Relaxed structures from a DFT study of Pd on Al's site in Al8SbAs7 (F-43m)

They can include metastable forms and reference structures, such as a clean host or a free molecule. Learned potentials proposed many of the starting structures, and made any amorphous part.

A periodic cell (Al31As28PdSb4, charge -1), relaxed in r2SCAN with forces of up to 0.10 eV/Å left:
64
Lattice="0 11.485 0 -11.485 0 0 0 0 11.485" pbc="T T T"
As -2.901 2.895 0
As -8.591 8.585 0
Sb -11.375 0.111 0.154
Al -4.328 1.422 1.422
Al -7.283 4.204 1.412
Al -1.485 4.351 1.442
Al -10.065 7.158 1.421
Al -7.134 10.001 1.442
Al -4.239 7.247 1.478
Al -1.465 10.021 1.526
Pd -9.924 1.561 1.692
As -5.772 2.86 2.843
As -0.156 2.868 2.827
As -8.626 5.715 2.842
As -8.618 11.329 2.827
As -2.896 0.001 2.881
As -2.91 5.761 2.881
As -5.725 8.576 2.88
As -0.001 8.59 2.881
Al -7.289 1.439 4.174
Al -10.047 4.198 4.174
Al -1.465 1.452 4.307
Al -4.345 4.294 4.296
Al -7.192 7.141 4.296
Al -1.511 7.231 4.257
Al -10.034 10.02 4.308
Al -4.256 9.976 4.257
Sb -5.747 0.001 5.736
As 0 0.002 5.711
As -8.639 2.847 5.69
As -2.901 2.877 5.747
As -5.753 5.733 5.738
Sb -0.001 5.74 5.736
As -8.609 8.584 5.747
As -2.862 8.625 5.769
Al -7.198 4.287 7.139
Al -10.063 1.423 7.156
Al -4.243 1.502 7.249
Al -1.505 4.249 7.228
Al -9.985 7.243 7.25
Al -4.315 7.172 7.17
Al -7.237 9.982 7.228
Al -1.409 10.077 7.18
As -8.599 0.014 8.599
As -11.472 2.887 8.599
As -5.751 2.874 8.587
As -8.612 5.736 8.587
As -2.865 5.763 8.612
As -5.723 8.621 8.611
As -2.825 0.017 8.65
As -11.469 8.662 8.65
Al -4.267 4.257 9.967
Al -7.228 7.219 9.967
Al -7.186 1.475 10.054
Al -1.435 1.545 10.057
Al -10.011 4.301 10.053
Al -1.419 7.188 10.058
Al -9.941 10.05 10.057
Al -4.298 10.067 10.058
As -8.658 2.829 11.428
Sb -5.739 5.747 11.481
As -0.008 5.734 11.472
As -2.84 8.646 11.483
As -5.752 11.479 11.471

A periodic cell (Al31As28PdSb4, charge -1, atomic moments summing to 1.2 μB), relaxed in r2SCAN with forces of up to 0.16 eV/Å left:
64
Lattice="0 11.485 0 -11.485 0 0 0 0 11.485" pbc="T T T"
As -2.884 2.864 0
Sb -5.733 5.753 -0.001
As -8.622 8.602 0
Sb -11.384 0.103 0.096
Al -4.329 1.42 1.429
Al -7.271 4.215 1.428
Al -1.423 4.267 1.447
Al -10.066 7.157 1.429
Al -7.219 10.063 1.448
Al -4.238 7.248 1.482
Al -1.451 10.035 1.479
Pd -9.835 1.649 1.556
As -0.05 2.817 2.919
As -5.771 2.861 2.852
As -8.625 5.715 2.852
As -2.881 5.727 2.866
As -5.759 8.605 2.866
As -0.006 8.602 2.87
As -8.669 11.435 2.92
As -2.884 11.481 2.87
Al -7.273 1.469 4.227
Al -10.017 4.213 4.227
Al -1.506 7.226 4.242
Al -4.26 9.981 4.242
Al -1.464 1.422 4.333
Al -4.336 4.293 4.293
Al -7.193 7.15 4.293
Al -10.064 10.021 4.334
As -8.623 2.863 5.741
As -2.896 2.875 5.741
As -5.751 5.735 5.731
Sb -0.005 5.749 5.743
As -8.611 8.59 5.741
As -2.879 8.608 5.748
Sb -5.737 11.481 5.743
As -0.02 11.466 5.75
Al -10.066 1.42 7.166
Al -4.241 1.498 7.242
Al -1.505 4.249 7.226
Al -7.182 4.304 7.163
Al -9.989 7.245 7.243
Al -4.32 7.166 7.17
Al -7.238 9.982 7.226
Al -1.442 10.045 7.189
As -8.611 -0.001 8.596
As -5.731 2.877 8.589
As -0.002 2.875 8.596
As -8.609 5.755 8.589
As -2.872 5.753 8.613
As -5.734 8.615 8.612
As -0.005 8.627 8.637
As -2.86 11.482 8.637
Al -7.169 1.453 10.018
Al -1.454 1.492 10.024
Al -10.033 4.318 10.017
Al -4.254 4.251 9.987
Al -7.235 7.232 9.987
Al -9.994 10.033 10.024
Al -1.431 7.169 10.066
Al -4.317 10.055 10.066
As -8.574 2.913 11.343
As -0.005 5.716 11.482
As -2.85 8.636 11.483
As -5.77 11.48 11.482

A periodic cell (Al31As28PdSb4, charge +1), relaxed in r2SCAN:
64
Lattice="0 11.485 0 -11.485 0 0 0 0 11.485" pbc="T T T"
As -5.778 0.009 -0.001
As -2.891 2.864 0.008
As -8.624 8.597 0.009
As -2.828 8.663 0.005
Sb -11.373 0.116 0.095
Al -4.336 1.416 1.432
Al -7.268 4.226 1.429
Al -1.416 4.269 1.406
Al -10.072 7.155 1.432
Al -7.22 10.064 1.418
Pd -9.83 1.592 1.541
Al -4.233 7.251 1.464
Al -1.453 10.031 1.539
As -5.775 2.863 2.842
As -8.619 5.724 2.844
As -2.895 0.001 2.88
As -0.023 2.764 2.913
As -2.878 5.71 2.859
As -5.768 8.608 2.864
As -0.005 8.587 2.885
As -8.73 11.418 2.959
Al -7.278 1.513 4.231
Al -9.959 4.211 4.224
Al -1.524 7.218 4.236
Al -4.261 9.968 4.238
Al -4.343 4.293 4.291
Al -7.186 7.146 4.296
Al -1.476 1.382 4.363
Al -10.112 9.981 4.392
As -2.894 2.876 5.729
As -5.743 5.739 5.729
Sb -0.017 5.731 5.725
As -8.604 8.582 5.745
Sb -5.748 11.47 5.731
As -8.617 2.868 5.769
As -2.882 8.603 5.753
As -0.029 11.458 5.78
Al -10.071 1.418 7.169
Al -4.246 1.508 7.236
Al -7.164 4.32 7.167
Al -1.519 4.252 7.222
Al -9.982 7.237 7.236
Al -4.321 7.167 7.173
Al -7.233 9.973 7.229
Al -1.454 10.038 7.199
As -8.597 0.013 8.584
As -11.478 2.894 8.58
As -5.729 2.885 8.59
As -8.597 5.766 8.584
As -2.867 5.763 8.614
As -5.723 8.623 8.618
As -0.009 8.632 8.647
As -2.857 11.482 8.651
Al -7.16 1.452 10.005
Al -1.466 1.56 9.992
Al -4.247 4.259 9.976
Al -10.044 4.352 9.986
Al -7.226 7.241 9.979
Al -9.928 10.018 9.99
Al -1.433 7.173 10.075
Al -4.32 10.062 10.079
As -8.624 2.902 11.335
As -11.482 5.722 11.478
Sb -5.735 5.75 11.474

A periodic cell (Al31As28PdSb4, charge +3), relaxed in r2SCAN:
64
Lattice="0 11.485 0 -11.485 0 0 0 0 11.485" pbc="T T T"
As -2.876 2.864 0.023
As -0.002 5.744 0.003
As -8.621 8.609 0.024
As -2.822 8.664 0.008
As -5.741 11.484 0.003
Sb -11.35 0.134 0.077
Al -4.323 1.425 1.434
Al -1.446 4.332 1.403
Al -10.06 7.162 1.434
Al -7.153 10.04 1.404
Al -7.27 4.216 1.508
Al -4.226 7.259 1.47
Pd -9.904 1.581 1.607
Al -1.458 10.027 1.56
As -2.873 0.027 2.876
As -5.728 2.88 2.86
As -0.032 2.896 2.932
As -2.879 5.737 2.878
As -8.605 5.758 2.86
As -11.458 8.613 2.876
As -5.749 8.606 2.878
As -8.59 11.453 2.932
Al -1.503 7.261 4.235
Al -4.224 9.982 4.235
Al -7.231 1.569 4.253
Al -9.917 4.254 4.253
Al -4.328 4.321 4.318
Al -7.164 7.157 4.318
Al -1.46 1.408 4.356
Al -10.078 10.025 4.357
As -2.887 2.881 5.735
Sb -0.019 5.743 5.736
As -8.604 8.599 5.735
Sb -5.743 11.465 5.736
As -8.599 2.886 5.792
As -5.737 5.748 5.752
As -2.871 8.614 5.761
As -0.003 11.482 5.756
Al -10.059 1.426 7.164
Al -7.152 4.334 7.194
Al -1.519 4.261 7.239
Al -4.312 7.173 7.178
Al -7.225 9.966 7.239
Al -1.429 10.057 7.176
Al -4.236 1.526 7.259
Al -9.959 7.25 7.26
As -8.601 0.007 8.577
As -11.478 2.884 8.577
As -5.751 2.877 8.63
As -8.609 5.734 8.63
As -2.867 5.769 8.625
As -5.716 8.618 8.625
As -0.013 8.634 8.64
As -2.851 11.473 8.64
Al -7.152 1.38 10.021
Al -1.488 1.573 9.971
Al -10.105 4.333 10.021
Al -4.223 4.254 9.989
Al -7.232 7.263 9.989
Al -9.912 9.996 9.971
Al -1.43 7.183 10.074
Al -4.302 10.056 10.074
As -8.647 2.838 11.415
Sb -5.763 5.723 11.469

A periodic cell (Al31As28PdSb4, charge -3), relaxed in r2SCAN with forces of up to 0.11 eV/Å left:
64
Lattice="0 11.485 0 -11.485 0 0 0 0 11.485" pbc="T T T"
As -2.869 2.885 0.011
As -8.601 8.617 0.013
Sb -11.24 0.242 0.21
Sb -5.927 5.559 0.222
Al -4.314 1.433 1.434
Al -10.054 7.171 1.434
Al -4.287 7.198 1.437
Al -1.399 10.086 1.408
Al -1.425 4.307 1.485
Al -7.179 10.063 1.486
Pd -9.537 1.95 1.619
Al -7.719 3.766 1.696
As -2.849 0.009 2.856
As -5.751 2.82 2.905
As -0.009 2.921 2.886
As -8.665 5.735 2.904
As -2.877 5.774 2.87
As -11.475 8.637 2.856
As -5.711 8.608 2.868
As -8.566 11.48 2.886
Al -1.481 7.259 4.245
Al -4.226 10.002 4.244
Al -7.232 1.421 4.276
Al -1.401 1.493 4.26
Al -10.062 4.25 4.273
Al -4.326 4.309 4.277
Al -7.176 7.16 4.276
Al -9.993 10.086 4.26
As -11.473 0.014 5.703
As -8.614 2.869 5.742
As -2.876 2.887 5.704
As -5.742 5.745 5.73
As -8.599 8.61 5.704
Sb -0.018 5.797 5.806
As -2.858 8.627 5.767
Sb -5.686 11.464 5.809
Al -10.055 1.432 7.166
Al -4.177 1.514 7.249
Al -7.182 4.304 7.166
Al -1.55 4.265 7.234
Al -4.312 7.173 7.186
Al -9.971 7.308 7.248
Al -7.221 9.934 7.236
Al -1.402 10.083 7.177
As -5.694 2.885 8.568
As -0.05 2.873 8.573
As -8.6 5.793 8.568
As -8.613 11.437 8.572
As -2.813 0.009 8.655
As -2.913 5.748 8.661
As -5.737 8.571 8.662
As -11.477 8.671 8.655
Al -7.144 1.41 9.94
Al -10.075 4.342 9.94
Al -1.401 1.459 10.096
Al -4.334 4.283 10.082
Al -7.203 7.152 10.083
Al -1.43 7.187 10.059
Al -10.025 10.082 10.094
Al -4.3 10.057 10.058
As -8.55 2.936 11.085
As -5.754 0.003 11.47
As -11.483 5.731 11.469
As -2.858 8.629 11.48

A periodic cell (Al31As28PdSb4, charge -2, atomic moments summing to 0.6 μB), relaxed in r2SCAN with forces of up to 0.16 eV/Å left:
64
Lattice="0 11.485 0 -11.485 0 0 0 0 11.485" pbc="T T T"
Sb -5.749 5.737 0.005
Sb -11.357 0.132 0.141
Al -4.334 1.418 1.416
Al -7.306 4.182 1.416
Al -10.069 7.154 1.416
Al -1.473 4.317 1.451
Al -4.247 7.24 1.478
Al -7.169 10.014 1.451
Al -1.449 10.039 1.46
Pd -9.866 1.62 1.707
As -5.78 2.851 2.845
As -8.637 5.708 2.845
As -0.135 2.886 2.862
As -2.907 5.751 2.872
As -5.736 8.58 2.872
As -0.007 8.602 2.859
As -8.601 11.351 2.863
As -2.886 11.48 2.859
Al -7.297 1.424 4.181
Al -10.063 4.191 4.182
Al -1.502 7.229 4.242
Al -4.259 9.986 4.242
Al -1.458 1.46 4.292
Al -4.347 4.287 4.288
Al -7.2 7.14 4.288
Al -10.028 10.028 4.292
Sb -5.739 0.006 5.743
As -8.64 2.848 5.696
As -2.908 2.871 5.741
Sb -11.483 5.749 5.743
As -5.76 5.727 5.732
As -8.616 8.579 5.741
As -2.872 8.616 5.748
As -0.011 11.477 5.703
Al -10.07 1.417 7.15
Al -7.205 4.282 7.143
Al -1.507 4.246 7.217
Al -4.321 7.167 7.162
Al -7.242 9.98 7.216
Al -1.423 10.064 7.17
Al -4.245 1.497 7.251
Al -9.991 7.242 7.251
As -2.843 0.003 8.634
As -5.758 2.866 8.588
As -0.006 2.87 8.593
As -8.621 5.729 8.588
As -2.88 5.749 8.605
As -11.484 8.644 8.634
As -5.739 8.608 8.605
As -8.617 11.481 8.593
Al -7.202 1.462 10.046
Al -4.275 4.246 9.975
Al -10.026 4.285 10.045
Al -7.241 7.211 9.975
Al -1.433 7.178 10.047
Al -4.31 10.054 10.047
Al -1.437 1.484 10.051
Al -10.004 10.05 10.051
As -8.649 2.838 11.41
As -2.896 2.875 11.473
As -0.019 5.724 11.467
As -8.612 8.592 11.472
As -2.859 8.629 11.474
As -5.763 11.468 11.467

A periodic cell (Al31As28PdSb4, atomic moments summing to 0.6 μB), relaxed in r2SCAN with forces of up to 0.10 eV/Å left:
64
Lattice="0 11.485 0 -11.485 0 0 0 0 11.485" pbc="T T T"
As -2.903 2.873 0.002
As -8.614 8.583 0.001
As -2.836 8.657 0.005
Sb -11.375 0.103 0.093
Al -4.342 1.413 1.422
Al -7.277 4.216 1.416
Al -1.444 4.288 1.425
Al -10.075 7.149 1.423
Al -7.201 10.036 1.431
Al -4.238 7.246 1.473
Al -1.456 10.03 1.532
Pd -9.855 1.584 1.552
As -5.783 2.856 2.838
As -8.629 5.713 2.84
As -0.078 2.791 2.873
As -2.895 5.721 2.863
As -5.76 8.591 2.865
As -0.01 8.581 2.88
As -8.703 11.374 2.901
As -2.904 11.482 2.877
Al -7.293 1.473 4.205
Al -10.009 4.201 4.204
Al -1.525 7.216 4.244
Al -4.267 9.966 4.243
Al -1.477 1.408 4.338
Al -4.352 4.289 4.29
Al -7.194 7.138 4.293
Al -10.089 9.99 4.359
As -8.634 2.854 5.73
As -2.903 2.872 5.732
As -5.752 5.733 5.731
Sb -0.011 5.731 5.726
As -8.611 8.579 5.742
Sb -5.755 11.476 5.727
As -2.88 8.608 5.755
As -0.028 11.462 5.753
Al -7.186 4.3 7.15
Al -10.074 1.416 7.159
Al -4.249 1.499 7.236
Al -1.519 4.248 7.219
Al -9.99 7.237 7.237
Al -4.322 7.167 7.17
Al -7.239 9.973 7.224
Al -1.444 10.047 7.195
As -8.603 0.008 8.583
As -11.483 2.888 8.581
As -5.742 2.875 8.582
As -8.609 5.75 8.577
As -2.872 5.757 8.611
As -5.73 8.618 8.613
As -0.001 8.637 8.647
As -2.85 0.005 8.651
Al -7.171 1.453 10.014
Al -1.457 1.553 10.02
Al -10.043 4.335 10.002
Al -4.262 4.254 9.971
Al -7.233 7.226 9.971
Al -9.935 10.023 10.014
Al -1.437 7.178 10.066
Al -4.315 10.058 10.068
As -8.628 2.885 11.339
Sb -5.739 5.749 11.474
As -0.013 5.723 11.471
As -5.776 11.478 11.475

A periodic cell (Al31As28PdSb4, charge +2, atomic moments summing to 0.6 μB), relaxed in r2SCAN:
64
Lattice="0 11.485 0 -11.485 0 0 0 0 11.485" pbc="T T T"
As -2.894 2.868 0.009
As -8.618 8.592 0.01
Sb -11.397 0.089 0.085
Al -4.327 1.416 1.429
Al -1.456 4.322 1.391
Al -10.071 7.16 1.429
Al -7.164 10.03 1.391
Al -7.253 4.234 1.491
Al -4.245 7.241 1.463
Al -1.483 10.003 1.539
Pd -9.919 1.565 1.58
As -2.888 0.006 2.872
As -5.74 2.87 2.854
As -0.054 2.861 2.906
As -8.616 5.747 2.854
As -2.887 5.73 2.872
As -11.48 8.598 2.873
As -5.756 8.598 2.872
As -8.625 11.43 2.907
Al -7.25 1.54 4.23
Al -9.944 4.236 4.229
Al -1.515 7.235 4.231
Al -4.251 9.971 4.231
Al -1.477 1.395 4.347
Al -4.333 4.307 4.309
Al -7.178 7.153 4.309
Al -10.092 10.009 4.349
As -2.892 2.875 5.734
As -5.745 5.741 5.742
Sb -0.024 5.735 5.733
As -8.611 8.594 5.734
Sb -5.75 11.462 5.733
As -0.015 11.473 5.748
As -8.617 2.869 5.766
As -2.878 8.608 5.751
Al -10.07 1.416 7.161
Al -4.255 1.513 7.24
Al -1.52 4.248 7.231
Al -7.168 4.318 7.173
Al -9.973 7.231 7.24
Al -4.318 7.168 7.17
Al -7.238 9.966 7.231
Al -1.439 10.047 7.173
As -8.606 0.01 8.585
As -11.477 2.88 8.584
As -5.751 2.875 8.607
As -8.611 5.735 8.607
As -2.873 5.758 8.614
As -5.728 8.613 8.615
As -0.014 8.63 8.635
As -2.856 11.472 8.635
Al -7.158 1.406 10.019
Al -1.491 1.564 9.977
Al -10.081 4.329 10.02
Al -4.255 4.253 9.971
Al -7.234 7.231 9.972
Al -9.921 9.995 9.977
Al -1.438 7.174 10.062
Al -4.313 10.049 10.062
As -8.618 2.869 11.418
Sb -5.75 5.736 11.472
As -0.005 5.739 11.478
As -2.843 8.644 11.481
As -5.749 11.482 11.479

A periodic cell (Al31As28PdSb4, charge -1, atomic moments summing to 1.3 μB), relaxed in r2SCAN:
64
Lattice="0 11.485 0 -11.485 0 0 0 0 11.485" pbc="T T T"
As -2.863 2.862 0.01
Sb -5.746 5.736 0.001
As -8.62 8.621 0.006
Al -4.301 1.436 1.426
Al -1.434 4.317 1.431
Al -10.046 7.185 1.426
Al -7.168 10.049 1.432
Al -9.99 1.495 1.488
Al -7.234 4.25 1.497
Al -4.25 7.232 1.49
Al -1.489 9.994 1.482
As -2.86 0.027 2.845
As -11.458 8.624 2.847
As -8.607 0.002 2.864
As -11.483 2.878 2.865
As -5.732 2.877 2.872
As -2.863 5.748 2.874
As -8.608 5.751 2.873
As -5.734 8.621 2.873
Al -1.484 7.282 4.237
Al -4.203 10.004 4.235
Al -1.426 1.435 4.303
Al -7.229 1.495 4.251
Al -9.992 4.256 4.252
Al -4.315 4.337 4.334
Al -7.146 7.17 4.333
Al -10.047 10.056 4.303
As -11.465 0.018 5.729
As -8.612 2.873 5.742
As -2.87 2.869 5.732
Sb -0.011 5.747 5.734
As -8.615 8.612 5.733
As -2.831 8.658 5.689
Sb -5.738 11.476 5.733
As -5.743 5.742 5.787
Al -1.432 10.053 7.117
Al -10.046 1.437 7.158
Al -4.253 1.488 7.231
Al -7.169 4.313 7.17
Al -1.518 4.267 7.24
Al -9.997 7.23 7.232
Pd -4.259 7.218 7.157
Al -7.216 9.967 7.239
As -8.611 0.001 8.606
As -11.481 2.872 8.605
As -5.751 2.861 8.616
As -8.62 5.734 8.614
As -2.916 5.72 8.633
As -5.758 8.57 8.628
As -0.015 8.616 8.598
As -2.866 11.472 8.599
Al -1.497 1.488 9.981
Al -4.248 4.232 10.002
Al -10.058 4.31 10.049
Al -7.247 7.236 9.999
Al -1.455 7.161 10.029
Al -9.998 9.985 9.979
Al -4.321 10.03 10.027
Al -7.176 1.424 10.051
Sb -11.48 0.003 11.476
As -8.612 2.873 11.477
As -11.482 5.745 11.482
As -2.871 8.614 11.474
As -5.74 11.483 11.48

A periodic cell (Al31As28PdSb4, charge +1), relaxed in r2SCAN:
64
Lattice="0 11.485 0 -11.485 0 0 0 0 11.485" pbc="T T T"
As -2.853 2.862 0.01
Sb -5.749 5.736 0.015
As -8.618 8.628 0.004
Al -4.289 1.434 1.427
Al -1.431 4.321 1.433
Al -10.049 7.197 1.427
Al -7.164 10.052 1.431
Al -9.982 1.502 1.491
Al -7.237 4.249 1.504
Al -4.249 7.234 1.487
Al -1.477 10.007 1.475
As -2.844 0.031 2.838
As -11.457 8.637 2.842
As -8.601 0.002 2.865
As -11.481 2.884 2.866
As -5.732 2.887 2.884
As -8.597 5.753 2.885
As -2.86 5.759 2.869
As -5.725 8.625 2.867
Al -7.224 1.497 4.249
Al -1.478 7.287 4.214
Al -4.196 10.013 4.206
Al -1.416 1.435 4.295
Al -9.988 4.262 4.251
Al -4.266 4.339 4.331
Al -7.142 7.218 4.332
Al -10.049 10.067 4.294
As -11.466 0.018 5.722
As -8.602 2.883 5.742
As -2.874 2.852 5.73
Sb -0.017 5.763 5.731
As -8.631 8.61 5.729
As -2.866 8.63 5.716
Sb -5.721 11.47 5.727
As -5.737 5.746 5.829
Al -10.046 1.438 7.144
Al -1.423 10.063 7.119
Al -4.258 1.488 7.235
Al -7.185 4.298 7.22
Al -1.524 4.268 7.194
Al -9.995 7.227 7.235
Pd -4.264 7.21 7.181
Al -7.214 9.963 7.19
As -5.759 2.84 8.622
As -0.008 2.882 8.605
As -8.642 5.726 8.621
As -2.968 5.704 8.643
As -5.769 8.523 8.633
As -0.017 8.619 8.588
As -8.602 11.474 8.603
As -2.863 11.471 8.589
Al -1.497 1.491 9.972
Al -4.292 4.199 10.027
Al -7.275 7.194 10.018
Al -1.451 7.204 10.03
Al -9.993 9.984 9.97
Al -4.276 10.036 10.03
Al -7.183 1.415 10.058
Al -10.066 4.303 10.058
Sb -11.472 0.01 11.469
As -8.612 2.871 11.481
As -0.009 5.744 11.472
As -2.868 8.616 11.481
As -5.741 11.473 11.472

A periodic cell (Al31As28PdSb4, charge +1, atomic moments summing to 1.2 μB), relaxed in r2SCAN:
64
Lattice="0 11.485 0 -11.485 0 0 0 0 11.485" pbc="T T T"
As -2.858 2.87 0
Sb -5.745 5.739 0.006
As -8.614 8.626 -0.001
As -2.855 8.629 0.015
Al -4.296 1.429 1.432
Al -1.422 4.312 1.422
Al -10.054 7.188 1.432
Al -7.173 10.061 1.422
Al -9.984 1.5 1.486
Al -7.243 4.241 1.483
Al -4.246 7.237 1.483
Al -1.477 10.006 1.504
As -2.863 0.006 2.873
As -5.745 2.869 2.861
As -0.005 2.869 2.867
As -8.615 5.739 2.862
As -2.867 5.737 2.853
As -11.477 8.62 2.874
As -5.747 8.616 2.853
As -8.614 11.479 2.867
Al -7.237 1.492 4.237
Al -9.992 4.247 4.238
Al -1.498 7.225 4.231
Al -4.259 9.987 4.23
Al -1.427 1.429 4.309
Al -4.299 4.31 4.287
Al -7.172 7.185 4.288
Al -10.054 10.056 4.309
Sb -5.735 0.002 5.739
As -8.611 2.872 5.74
As -2.883 2.865 5.724
As -5.745 5.736 5.721
Sb -11.481 5.75 5.739
As -8.617 8.601 5.725
As -0.004 11.48 5.736
As -2.885 8.6 5.766
Al -10.054 1.429 7.145
Al -4.249 1.496 7.235
Al -7.17 4.313 7.168
Al -1.515 4.262 7.191
Al -9.988 7.235 7.236
Pd -4.312 7.172 7.204
Al -7.222 9.969 7.192
Al -1.431 10.054 7.181
As -8.598 0 8.609
As -2.863 0.005 8.608
As -11.483 2.887 8.609
As -5.747 2.871 8.602
As -8.611 5.738 8.602
As -11.481 8.62 8.608
As -2.873 5.762 8.655
As -5.719 8.613 8.655
Al -7.166 1.436 10.046
Al -1.487 1.5 9.977
Al -4.269 4.236 9.996
Al -10.047 4.32 10.045
Al -7.246 7.216 9.995
Al -9.985 9.996 9.977
Al -1.415 7.216 10.07
Al -4.268 10.07 10.071
Sb -11.477 0.008 11.48
As -5.741 0.007 11.48
As -8.614 2.87 11.465
As -11.477 5.743 11.479

A periodic cell (Al31As28PdSb4, charge +3, atomic moments summing to 1.1 μB), relaxed in r2SCAN:
64
Lattice="0 11.485 0 -11.485 0 0 0 0 11.485" pbc="T T T"
Sb -11.481 0.015 -0.001
As -5.746 0.009 0.01
As -8.609 2.88 0.004
As -11.483 5.746 0.005
Sb -5.752 5.737 0.002
As -8.628 8.643 0.039
As -2.857 8.625 0.001
Al -4.288 1.439 1.44
Al -1.416 4.308 1.418
Al -7.166 10.08 1.446
Al -9.966 1.519 1.508
Al -7.235 4.246 1.515
Al -10.059 7.199 1.451
Al -4.218 7.266 1.5
Al -1.479 10.009 1.499
As -8.607 0.004 2.891
As -2.847 0.018 2.869
As -5.73 2.886 2.892
As 0 2.881 2.877
As -2.863 5.723 2.858
As -8.594 5.757 2.884
As -11.476 8.636 2.874
As -5.742 8.619 2.865
Al -9.955 4.249 4.241
Al -1.469 7.235 4.211
Al -4.21 9.994 4.231
Al -1.41 1.43 4.309
Al -7.217 1.513 4.262
Al -4.265 4.322 4.33
Al -7.161 7.225 4.327
Al -10.058 10.072 4.317
As -11.482 0.006 5.74
As -2.868 2.851 5.731
Sb -11.474 5.738 5.74
As -8.632 8.617 5.735
Sb -5.727 11.46 5.748
As -8.592 2.883 5.764
As -5.723 5.763 5.79
As -2.855 8.576 5.769
Al -10.05 1.437 7.155
Al -4.234 1.511 7.249
Al -1.485 4.232 7.191
Al -7.173 4.322 7.223
Pd -4.309 7.219 7.23
Al -7.253 9.992 7.211
Al -1.405 10.069 7.188
Al -9.973 7.257 7.256
As -8.605 0.023 8.629
As -11.479 2.873 8.624
As -5.755 2.858 8.619
As -8.635 5.727 8.637
As -2.868 5.752 8.601
As -11.475 8.627 8.619
As -2.877 11.464 8.606
As -5.784 8.595 8.653
Al -1.501 1.504 9.974
Al -4.254 4.245 9.985
Al -7.289 7.246 10.033
Al -9.97 10.012 9.992
Al -7.17 1.438 10.075
Al -10.065 4.306 10.075
Al -1.409 7.223 10.064
Al -4.282 10.062 10.074
As -2.861 2.875 11.482

A periodic cell (Al31As28PdSb4, charge +3, atomic moments summing to 2.3 μB), relaxed in r2SCAN:
64
Lattice="0 11.485 0 -11.485 0 0 0 0 11.485" pbc="T T T"
Sb -11.479 0.006 0.009
As -5.739 0.01 0.009
As -2.855 2.873 0.025
As -11.476 5.747 0.008
Sb -5.755 5.73 0.025
As -8.613 8.63 0.025
As -2.852 8.633 0.018
Al -4.301 1.431 1.438
Al -1.408 4.32 1.432
Al -10.055 7.184 1.439
Al -7.166 10.076 1.432
Al -9.971 1.514 1.503
Al -7.254 4.231 1.508
Al -4.215 7.27 1.504
Al -1.48 10.006 1.512
As -2.852 0.021 2.88
As -5.733 2.874 2.873
As -0.009 2.871 2.88
As -2.867 5.726 2.871
As -8.61 5.753 2.874
As -11.464 8.633 2.88
As -5.759 8.618 2.872
As -8.615 11.476 2.879
Al -7.241 1.514 4.224
Al -9.972 4.246 4.225
Al -1.497 7.267 4.213
Al -4.218 9.989 4.213
Al -1.416 1.432 4.327
Al -4.303 4.31 4.311
Al -7.173 7.183 4.313
Al -10.053 10.069 4.327
As -2.871 2.875 5.73
As -5.745 5.737 5.739
As -8.609 8.615 5.731
As -11.482 0.002 5.751
Sb -5.737 0.005 5.752
As -8.613 2.872 5.763
Sb -11.481 5.748 5.753
As -2.875 8.61 5.797
Al -10.056 1.429 7.165
Al -4.21 1.518 7.25
Al -7.167 4.317 7.174
Al -1.519 4.261 7.217
Pd -4.318 7.17 7.209
Al -7.224 9.968 7.218
Al -1.411 10.075 7.196
Al -9.967 7.275 7.25
As -8.591 0.009 8.619
As -2.858 0.003 8.629
As -11.477 2.895 8.618
As -5.761 2.867 8.619
As -8.618 5.724 8.619
As -11.484 8.626 8.628
As -2.869 5.78 8.666
As -5.705 8.619 8.669
Al -1.483 1.522 9.977
Al -4.239 4.232 9.989
Al -7.252 7.247 9.988
Al -9.964 10.001 9.977
Al -7.169 1.43 10.071
Al -10.055 4.317 10.07
Al -1.407 7.218 10.09
Al -4.268 10.081 10.092
As -8.614 2.872 11.475

A periodic cell (Al31As28PdSb4, charge -3), relaxed in r2SCAN:
64
Lattice="0 11.485 0 -11.485 0 0 0 0 11.485" pbc="T T T"
As -5.734 0.027 0.021
As -8.603 2.882 0.003
As -2.861 2.872 0.022
As -11.458 5.751 0.021
As -8.613 8.625 0.022
Sb -0.004 11.481 0.007
Al -4.293 1.445 1.441
Al -1.43 4.324 1.445
Al -10.04 7.192 1.441
Al -7.162 10.056 1.445
Al -9.99 1.496 1.497
Al -7.215 4.27 1.493
Al -4.25 7.235 1.498
Al -1.502 9.983 1.512
As -8.613 0 2.883
As -2.876 0.022 2.875
As -5.728 2.874 2.866
As 0 2.873 2.883
As -2.868 5.744 2.891
As -8.61 5.758 2.866
As -11.464 8.609 2.875
As -5.742 8.617 2.891
Al -1.438 1.433 4.333
Al -7.223 1.5 4.259
Al -9.986 4.263 4.259
Al -1.517 7.293 4.284
Al -10.052 10.047 4.333
Al -4.192 9.968 4.283
Al -4.362 4.345 4.355
Al -7.14 7.124 4.355
As -8.611 2.874 5.749
Sb -0.013 5.743 5.747
Sb -5.743 11.473 5.747
As -11.473 0.012 5.76
As -2.864 2.889 5.753
As -5.718 5.768 5.762
As -8.597 8.622 5.753
As -2.871 8.615 5.751
Al -7.128 4.357 7.118
Al -1.465 10.021 7.126
Al -10.043 1.442 7.166
Al -4.25 1.494 7.24
Al -9.992 7.236 7.24
Pd -4.267 7.217 7.175
Al -1.505 4.273 7.307
Al -7.212 9.98 7.307
As -8.618 0.034 8.621
As -11.451 2.867 8.621
As -5.731 2.9 8.615
As -8.586 5.754 8.615
As -2.864 5.761 8.61
As -5.724 8.621 8.61
As -0.013 8.615 8.621
As -2.871 11.473 8.621
Al -1.494 1.496 9.99
Al -4.175 4.286 9.966
Al -1.454 7.115 10.038
Al -7.199 7.311 9.966
Al -9.989 9.991 9.99
Al -4.37 10.031 10.038
Al -7.155 1.452 10.051
Al -10.034 4.33 10.051
Sb -5.734 5.752 11.461
As -2.869 8.616 11.478
